DFT results

the reaction Ru(acac)(CO)* → Ru(CO)* + acac* on Ru(0001), acac: acetylacetonate by optB88-vdW//rev-vdW-DF2 (remark: the same calculation in rev-vdW-DF2 missed its lab check; DFT didn't follow the whole path) => reaction barrier measured from the adsorbed reactant 1.04 eV
reaction Ir(EtCp)(cod)* → Ir(EtCp)* + cod* on Ir(111), cod: 1,5-cyclooctadiene by RPBE//rev-vdW-DF2 (remark: DFT didn't follow the whole path; the reactant is unbound in this method, so this means little) => reaction barrier measured from the adsorbed reactant 2.43 eV
B2* → 2 B* on Rh(211) by optB88-vdW//rev-vdW-DF2 (remark: the same calculation in rev-vdW-DF2 missed its lab check) => reaction barrier measured from the adsorbed reactant 0.43 eV
the reaction NHNH* → NHN* + H* on N/Ti-terminated TiN(100) by RPBE//rev-vdW-DF2 => reaction barrier measured from the adsorbed reactant 1.58 eV, transition-state energy referenced to the vapour-phase reactant 0.26 eV